Simulation summary

formula & system & functional & remark & effective electron correlation energy, U_eff, of the defect in charge state 0 [eV] \\
\hline
N_O centre near the interface of Al$_2$O$_3$-capped Al$_{0.25}$Ga$_{0.75}$N(0001) & 1.7 Å into the amorphous Al2O3 from interface 2, the N face, (000-1), of Al0.25Ga0.75N against Al2O3, at a site bonded to 3 Al & r2SCAN & one site in one model; the defect moves or rebonds away from this site; the same calculation in HSE06 missed its lab check & 1.08 \\